{"formula": "PbPr2Sc2O7", "sg": "I4/mmm", "case": "at p = 4 GPa", "xc": "PET-OMat-S (machine-learned potential)", "mean atomic volume [Å3/atom]": 14.0}
{"formula": "LuNbN2", "sg": "P63/mmc", "xc": "r2SCAN", "mean atomic volume [Å3/atom]": 11.7}
{"formula": "C4H8Cl2N8Zn", "sg": "P21/c", "xc": "r2SCAN+D3(BJ)", "shortest Cl–neighbor distance in the first coordination shell [Å]": 2.238, "longest Cl–X distance (X = first-shell neighbor) [Å]": 2.601}
{"formula": "ScFeC2", "sg": "Amm2", "case": "+1.6% (001) biaxial strain, out-of-plane dimension fixed", "xc": "HSE06", "magnetization M [μ_B/atom]": 0.46}
{"formula": "Co2Al3", "sg": "I4/mmm", "xc": "LDA", "magnetization M [μ_B/atom]": 0.11}
{"formula": "CaY2GaO", "sg": "P4/mmm", "xc": "LDA", "formation energy per atom [eV atom⁻¹]": -1.61}
{"formula": "ZrPdCuTl", "sg": "F-43m", "xc": "PBEsol", "density of states N(E) averaged over approximately EF ± 0.2 eV [states/eV per atom]": 0.378, "⟨vF⟩ [10⁵ m/s]": 4.946}
{"formula": "CaH2", "sg": "Fm-3m", "case": "(001) biaxial strain, ε = +1%", "xc": "HSE06", "theoretical minimum vertical band gap [eV]": 4.164, "energy relative to the unstrained structure [meV per atom]": 0.874, "average in-plane normal stress (+ tensile, − compressive) [GPa]": 1.080}
{"formula": "Na2CdSnSSe3", "sg": "Cm", "xc": "r2SCAN", "Debye temperature from elastic constants [K]": 145.5}
{"formula": "CoCuAl4", "sg": "C2/m", "xc": "HSE12s", "density of states N(E) averaged over approximately EF ± 0.2 eV [states/eV per atom]": 0.211}
{"formula": "Hf3Nb3Pt2", "sg": "Pmm2", "case": "-1.5% uniaxial strain along [010]", "xc": "AM05", "density of states N(E) averaged over approximately EF ± 0.2 eV [states/eV per atom]": 0.654}
{"formula": "ZrW2TaC4", "sg": "C2/m", "xc": "r2SCAN", "density of states N(E) averaged over approximately EF ± 0.2 eV [states/eV per atom]": 0.252}
{"formula": "SrSn2NiF8", "sg": "P2/m", "case": "lattice fixed to that of SrCo2NiF8", "xc": "PBEsol", "theoretical electronic band gap [eV]": 0.79}
{"formula": "Ti5Pt3Ni2Ge5", "sg": "C2", "case": "at p = 10 GPa", "xc": "HSE06", "longest Ni–X distance (X = first-shell neighbor) [Å]": 2.429, "volumetric change [%]": -5.141}
{"formula": "NiGe2", "sg": "Cmce", "case": "(010) biaxial strain, ε = -2%", "xc": "r2SCAN", "remark": "doubtful", "energy relative to the unstrained structure [meV per atom]": 8.862}
{"formula": "PdCu8", "sg": "I4/mmm", "case": "under uniaxial strain of +1.2% in the [001] direction", "xc": "r2SCAN", "energy relative to the unstrained structure [meV per atom]": 0.277, "σ (uniaxial, tension positive) [GPa]": 1.005}
{"formula": "IrSbP", "sg": "P21/c", "case": "+1.6% biaxial strain in the (001) plane", "xc": "r2SCAN", "remark": "doubtful", "hole conductivity effective mass (directional harmonic mean) [mₑ]": 0.452}
{"formula": "B7NP6", "sg": "I-4m2", "case": "+1.5% biaxial strain in the (001) plane", "xc": "mBJ", "hole conductivity effective mass (directional harmonic mean) [mₑ]": 0.379}
{"formula": "ScMnPt2", "sg": "P4/mmm", "case": "-3.6% (001) biaxial strain, out-of-plane dimension fixed", "xc": "TM", "magnetization M [μ_B/atom]": 0.96}
{"formula": "AgNa2VSe4", "sg": "I-42m", "case": "lattice fixed to that of KNa2VSe4", "xc": "rSCAN", "theoretical minimum vertical band gap [eV]": 0.663}
{"formula": "CdSn3Te4", "sg": "R-3m", "xc": "HSE06", "remark": "doubtful: the gap is so narrow that the bands may be crossed or inverted", "theoretical minimum vertical band gap [eV]": 0.482, "expt.": "CdSn3Te4 (rock salt, Fm-3m): optical gap = 0.8 eV (film, direct, optical transmittance)"}
{"formula": "MgHg5S3Te3", "sg": "P3m1", "xc": "PBEsol", "mean atomic volume [Å3/atom]": 29.6}
{"formula": "CuOCl", "sg": "Pna21", "xc": "SevenNet-l3i5+D3(BJ) (machine-learned potential)", "formation energy per atom [eV atom⁻¹]": -0.37}
{"formula": "LiNi5", "sg": "P-62m", "xc": "MACE-MPA-0 (machine-learned potential)", "formation energy per atom [eV atom⁻¹]": 0.02}